Calculated properties

Within GGA-PBEsol, NaYAsBr [P4/mmm] (-3% biaxial strain in the (001) plane, other dimensions held) is found to have an average nearest-neighbour interatomic distance of 2.774 angstrom, a shortest Na nearest-neighbour distance of 2.774 angstrom and a d_max from Na to its first coordination shell of 2.987 angstrom.